DFT results

At the r2SCAN + SOC level, holes in the valence band of bulk Janus 3R-MoSeS (remark: The undoped crystal's own electrons and holes change the coefficient by 10 μV/K or more up to 10¹⁸ per cm³ at 900 K, and the second set's often at heavier doping and lower temperature too. Those values hang on the gap, and on giving electrons and holes the same relaxation time. r2SCAN usually makes a gap too narrow. HSE06 gives these bands a gap of 1.33 eV) shows a 900 K Seebeck coefficient when doped to 1e+18 carriers per cubic centimeter of 324 μV K⁻¹, a 900 K Seebeck coefficient when doped to 1e+19 carriers per cubic centimeter of 411 μV K⁻¹, a 900 K Seebeck coefficient when doped to 1e+20 carriers per cubic centimeter of 226 μV K⁻¹ and a 900 K Seebeck coefficient when doped to 1e+21 carriers per cubic centimeter of 84 μV K⁻¹.